Fm-3m TiN(100) on Pnma YAlO3(001) by r2SCAN+rVV10 (remark: this method failed a lab check: work of separation) => separation work 1.45 J/m^2
Zr6Cu16Al7 in Fm-3m, (100) surface by DFT-r2SCAN => surface energy per unit area 1.93 J/m^2
IrO₂/InGaP₂ (001) stack by DFT-r2SCAN => energy per unit interface area -1.36 J/m^2
Pm-3m NbIr3(110) on I4/m Hf5Te4(100), fit 2 by r2SCAN+rVV10 => separation work 3.76 J/m^2, shortest film–substrate distance 2.55 angstrom, work function difference (NbIr₃ minus Hf₅Te₄) 1.37 eV
tetragonal Nb₂Mo intermetallic in I4/mmm, (103) surface plane by DFT-r2SCAN => work function φ 4.57 eV
R-3m Sb(0001) on Fm-3m Cu(111) by r2SCAN+rVV10 => separation work 1.43 J/m^2, shortest film–substrate distance 2.66 angstrom, work function difference (Sb minus Cu) -0.572 eV
rock-salt TmN (100) covered by hexagonal InN (101̄0) by r2SCAN+rVV10 with HSE06 band edges (remark: 4f levels left out) => valence-band edge of InN above that of TmN -0.601 eV, conduction-band edge of InN above that of TmN -0.852 eV
I4mm Pb2ZrTiO6(110) [perovskite (100)] on Pnma Sb2Se3(100) by r2SCAN+rVV10 => separation work 0.394 J/m^2, shortest film–substrate distance 2.80 angstrom, interfacial dipole 0.304 eV
Fm-3m BaTe(100) on I41/amd TiO2(101) by r2SCAN+rVV10 with HSE06 band edges => valence-band edge of BaTe above that of TiO₂ 3.18 eV, conduction-band edge of BaTe above that of TiO₂ 1.63 eV
cubic ZrC (100) grown on hexagonal NbSi₂ (0001), coincidence cell 2 by r2SCAN+rVV10 => separation work 2.49 J/m^2, shortest film–substrate distance 1.93 angstrom, work function difference (ZrC minus NbSi₂) 0.0130 eV
Si₁₋ₓGeₓ (x = 0.28125)/Si₁₋ₓGeₓ (x = 0.71875) heterostructure on Si(001) by HSE06 + SOC => conduction-band edge of Si₀.₂₈₁₂₅Ge₀.₇₁₈₇₅ above that of Si₀.₇₁₈₇₅Ge₀.₂₈₁₂₅ 0.173 eV, valence-band edge of Si₀.₇₁₈₇₅Ge₀.₂₈₁₂₅ above that of Si₀.₂₈₁₂₅Ge₀.₇₁₈₇₅ -0.458 eV, computed bandgap of Si₀.₇₁₈₇₅Ge₀.₂₈₁₂₅ 0.915 eV, computed bandgap of Si₀.₂₈₁₂₅Ge₀.₇₁₈₇₅ 0.630 eV
orthorhombic CaTiO₃ (001) covered by antifluorite Na₂O (110) by r2SCAN+rVV10 with HSE06 band edges => valence-band edge of Na₂O above that of CaTiO₃ -0.260 eV, conduction-band edge of Na₂O above that of CaTiO₃ -0.595 eV
Cmce KO(110) on Pnma YScO3(001) by r2SCAN+rVV10 => separation work 1.01 J/m^2, shortest film–substrate distance 2.19 angstrom, interfacial dipole -3.07 eV
hexagonal Na₃P (101̄1) grown on tetragonal CuGaS₂ (101) by r2SCAN+rVV10 => separation work 1.11 J/m^2, shortest film–substrate distance 2.09 angstrom, interfacial dipole -1.88 eV
monoclinic ZrSe₃ (001) grown on tetragonal CuInS₂ (110) by r2SCAN+rVV10 => separation work 0.359 J/m^2, shortest film–substrate distance 2.92 angstrom, interfacial dipole -0.359 eV
Pa-3 PdSb2(100) on R-3m AgInO2(01-12) by r2SCAN+rVV10 with HSE06 band edges (remark: this method failed a lab check: a barrier's change between two metals on one substrate) => n-type Schottky barrier height 0.120 eV, p-type Schottky barrier height 1.50 eV